Simulation summary

When the (10-1) surface of FeGa2P3O12 in C2, #5 is calculated with r2SCAN+U, the γ_surf is 0.78 J m-2.

We ran r2SCAN on TaSc5N6 in C2/m, #12 and found that its density is 6.10 g/cm^3, its decomposition energy (negative if stable) is 8 meV/atom, its cohesive energy per atom is 6.81 eV atom⁻¹ and its DOS(EF) is 0.19 per eV per atom.

When the (211) surface of L12 Rh3Ta is calculated with r2SCAN, the γ_surf is 2.94 J m-2.

We ran r2SCAN on the (31-1) surface of Sc2Ti2N3 in C2/m and found that its work function φ is 3.05 eV.

When HfMgO3 in R-3, #148 is calculated with HSE06, the calculated direct band gap is 6.78 eV and the calculated electronic band gap Eg with SOC included is 6.74 eV.

We ran r2SCAN on the (10-11) surface of Al4PdSi in R-3m, #166 and found that its γ_surf is 1.14 J m-2.

When the (01-12) surface of Pd3S2 in R32, #155 is calculated with RPBE, the γ_surf is 0.35 J m-2.

When the (100) surface of B20 AlPt is calculated with the study of adsorption in BEEF-vdW (on RPBE's structures), the BEEF-vdW ensemble spread of the H* binding energy is 0.11 eV, the BEEF-vdW uncertainty in the adsorption energy of CO is 0.16 eV and the standard deviation of E_ads(H) − E_ads(CO) over the BEEF-vdW ensemble is 0.13 eV.

We ran r2SCAN on SnSr2S4 in Ama2, #40 and found that its E_form is -1.63 eV atom⁻¹.

We ran r2SCAN on a neutral nitrogen vacancy defect in InMg2N in P6_3/mmc, #194 and found that its net magnetic moment of the vacancy supercell relative to the pristine supercell is 0.00 Bohr magnetons.

We ran r2SCAN on GaCu3S4 in Pmn2_1, #31 and found that its E_form is -0.50 eV atom⁻¹.

When Ba3Er2O5Br2 in I4/mmm is calculated with r2SCAN (remark: 4f moments left out), the net magnetization is 0.00 μB/atom.